{"formula": "bare cubic TaN(100), distorted", "case": "surface Ta atom (bonded to H and 5 N; 0.6 Å below the adsorbate-free surface's top heavy atom) beside intact adsorbed SiH(NMe2)3, coverage 0.65 per nm²", "xc": "RPBE ΔSCF on r2SCAN+rVV10 geometries", "remark": "its lab check passed, but had no case like this; the thin slab distorts; the surface is metastable, as it has a lower form; the slab is probably too thin, so it may be 0.4 eV off", "Ta 4f7/2 core-level shift with respect to the substrate line [eV]": -0.21}
{"formula": "surface-fluorinated (-111)-oriented monoclinic HfO2 (fluorine areal density 18.3 nm⁻²)", "case": "Ta atom (bonded to 5 N) of intact adsorbed Ta(NMe2)5, adsorbed at an areal density of 0.76/nm²", "xc": "PBEsol ΔSCF on r2SCAN+rVV10 geometries", "remark": "not checked against measurements; the surface is metastable, as it has a lower form; a bond of the surface opens; less sure for a transition metal in a compound", "Ta 4f7/2 XPS shift relative to Ta bonded to 5 N in pentakis(dimethylamido)tantalum vapor [eV]": 3.42}